{"formula": "hydroxylated m-ZrO2(-111) at a bridging OH coverage of 4.5 nm⁻²", "case": "N atom (in C7H11HfN; bonded to 2 C and Hf, and to Zr of the surface) of the adsorbed product of the step O-H* + O-Hf(C5H5)(NMe2)2* → (O)2Hf(C5H5)(NMe2)* + HNMe2 (earlier: HfCp(NMe2)3 binds at O-H and loses NMe2 as HNMe2), coverage 0.75 per nm²", "xc": "r2SCAN+rVV10", "remark": "the product may have lower forms", "shortest N–C bond [Å]": 1.46, "longest N–C bond [Å]": 1.47, "d_N-Hf [Å]": 2.12, "adsorbate–surface N–Zr bond length [Å]": 2.65, "height above the topmost non-hydrogen atom of the adsorbate-free surface [Å]": 1.4}
{"formula": "gas-phase reaction MoO2I2 + SiH4 → MoO2HI + SiH3I", "xc": "ωB97M-V//PBE0-D3(BJ)", "remark": "not checked against measurements", "single-step enthalpy barrier at 298 K from separated reactants [kJ/mol]": 112.9, "single-step activation free energy from separated reactants at 298 K and 1 bar [kJ/mol]": 153, "single-step activation free energy from separated reactants at 500 K and 1 bar [kJ/mol]": 182, "single-step activation free energy from separated reactants at 700 K and 1 bar [kJ/mol]": 211}
{"formula": "the reaction Ti(CH3)2Cp2* → Ti(CH3)2(Cp)* + (Cp)* on Si-terminated C54-TiSi2(111)", "xc": "harmonic transition-state theory on RPBE//rev-vdW-DF2", "remark": "a much lower path may exist; DFT didn't follow the whole path; the reactant is unbound in this method, so this means little", "decadic logarithm of the forward rate coefficient in s⁻¹ at 200 °C": -2.5, "decadic logarithm of the forward rate coefficient in s⁻¹ at 300 °C": 0.2, "decadic logarithm of the forward rate coefficient in s⁻¹ at 400 °C": 2.2}
{"formula": "SiH4_ads on ruthenium (10-11)", "xc": "rev-vdW-DF2", "remark": "some starts fell apart, so it may be short-lived", "smallest bond length between Si of the adsorbate and Ru of the surface [Å]": 2.41, "smallest bond length between H of the adsorbate and Ru of the surface [Å]": 1.68, "d_max(Si-H) within the adsorbate [Å]": 1.90}
{"formula": "AlN", "sg": "#186", "case": "wurtzite structure, in tension along [10-11], other stresses relaxed", "xc": "r²SCAN", "lateral strain ε_lat normal to the plane containing the load axis and [-12-10] at 15% longitudinal tensile strain [%]": -4.5, "lateral strain ε_lat normal to the plane containing the load axis and [-12-10] at 17.5% longitudinal tensile strain [%]": -5.6, "lateral strain ε_lat normal to the plane containing the load axis and [-12-10] at 20% longitudinal tensile strain [%]": -6.5, "lateral strain ε_lat normal to the plane containing the load axis and [-12-10] at 20.6% longitudinal tensile strain [%]": -6.7, "lateral strain ε_lat normal to the plane containing the load axis and [-12-10] at 21.2% longitudinal tensile strain [%]": -6.9, "lateral strain ε_lat normal to the plane containing the load axis and [-12-10] at 21.9% longitudinal tensile strain [%]": -7.1}
{"formula": "the aqueous reaction HF + H8O7Si5 (SMILES O[Si]12O[SiH2]O[SiH](O[SiH2]O1)O[SiH2]O2) → H9FO7Si5 (SMILES O[SiH2]O[SiH]1O[SiH2]O[Si](O)(F)O[SiH2]O1)", "case": "undissociated molecules at 1 mol/L in pure water, no explicit solvent", "xc": "DLPNO-CCSD(T)/CBS//B3LYP-D4 plus ωB97M-V/SMD solvation", "remark": "checked against only a few measurements; the continuum hydrates HF too weakly", "reaction free energy at 25 °C [kJ/mol]": -11.2}
{"formula": "[CH3][N]1[SiH]2[N]([CH3])[C]12[CH3] adsorbed on Ir(111)", "xc": "r2SCAN+rVV10//rev-vdW-DF2", "remark": "the same calculation in rev-vdW-DF2 missed its lab check; a pose with a barely broken bond is lower; some starts fell apart, so it may be short-lived", "energy of adsorption (negative = exothermic) [eV]": -4.61, "formation energy ΔEf with respect to gaseous CH4, NH3, SiH4 and H2 [eV]": 1.60}
{"formula": "gas-phase dissociative ionization e⁻ + TiEtCl2 → TiEtCl⁺ + Cl + 2 e⁻", "xc": "B2GP-PLYP-D3(BJ)//ωB97X-D3(BJ)", "remark": "not checked against measurements", "reaction threshold energy from thermochemistry at 0 K [eV]": 11.66}
{"formula": "Si44O66 model of amorphous SiOₓ with x = 1.5", "case": "reaction Si-O + HF → Si-F + H-O of one molecule with one Si-O bond, at one 1.65 Å bond picked for a low transition state, with the attacked Si bonded to 3 O and 1 Si, and the leaving O to 2 Si at an angle of 136° to the bond", "xc": "r2SCAN+rVV10", "remark": "this method missed its lab check on reaction energies; the glass is a bond-switching model", "G(products) − G(reactants) at 25 °C with each gas at 1 bar [eV]": 0.18, "G(products) − G(reactants) at 400 °C with each gas at 1 bar [eV]": 0.72, "G(products) − G(reactants) at 900 °C with each gas at 1 bar [eV]": 1.41}
{"formula": "a-Ga-Zn-O (cation ratio Ga:Zn = 1:1)", "case": "Zn atom (bonded to 4 O at 1.92 to 2.12 Å), defect-free, quenched sample 2", "xc": "LAK on r2SCAN geometries", "remark": "such values missed their lab check; a learned potential made the glass; the sign means little, as η is near 1", "⁶⁷Zn quadrupolar coupling constant C_Q [MHz]": -23.6}
{"formula": "4H-SiC", "sg": "#186", "case": "vacancy on the silicon sublattice, on the hexagonal site of Si, net spin 2 μB at charge 0 and 3 μB at charge -1, in a metastable form at charge 0", "xc": "HISS + one-dimensional multiphonon theory with HSE06 coupling", "remark": "may be a broken-symmetry spin state; other routes probably dominate; such values missed their lab check badly, and real capture can be far faster", "direct nonradiative multiphonon hole capture cross section at T = 300 K, initial charge state -1 [cm²]": 1.3e-22}
{"formula": "cleavage of the SiF2–SiH3 bond in gas-phase Si(SiH3)F2", "xc": "PBE0-D3(BJ)//ωB97X-D3(BJ)", "remark": "not checked against measurements", "bond dissociation energy at 0 K [eV]": 1.37}
{"formula": "neutral Be atom interacting with a neutral Si atom in vacuum", "case": "lowest electronic state found, relative to the separate atoms", "xc": "scalar-relativistic MP2", "remark": "not checked against measurements", "interaction potential at an internuclear distance of 0.25 Å [eV]": 930.9, "interaction potential at an internuclear distance of 0.3 Å [eV]": 660.3, "interaction potential at an internuclear distance of 0.35 Å [eV]": 475.9, "interaction potential at an internuclear distance of 0.4 Å [eV]": 346.9, "interaction potential at an internuclear distance of 0.45 Å [eV]": 255.9, "interaction potential at an internuclear distance of 0.5 Å [eV]": 191.3}
{"formula": "dissociation step *CHCHCHCHC → *CHCHCHC + *CH on the (110) facet of RhAl terminated by both Al and Rh", "xc": "harmonic transition-state theory on r2SCAN+rVV10//rev-vdW-DF2", "remark": "the same calculation in rev-vdW-DF2 missed its lab check on barriers", "decadic logarithm of the forward rate coefficient in s⁻¹ at 200 °C": -3.4, "decadic logarithm of the forward rate coefficient in s⁻¹ at 300 °C": -0.6, "decadic logarithm of the forward rate coefficient in s⁻¹ at 400 °C": 1.4, "log10 of the reverse reaction rate per site in s⁻¹ at unit coverages and 300 °C": 4.2}
{"formula": "Cu(111) under 3% of biaxial compression", "xc": "r2SCAN+rVV10", "workfunction [eV]": 5.09}
{"formula": "La-doped layered hexagonal AlN (16.7% of cation sites, layers held flat)", "case": "clamped to the wurtzite phase's (0001) plane at +3% biaxial strain, one quasi-random Al40La8N48 cell", "xc": "r2SCAN+rVV10", "remark": "not checked against measurements", "energy relative to the wurtzite film [meV per formula unit]": 301.4}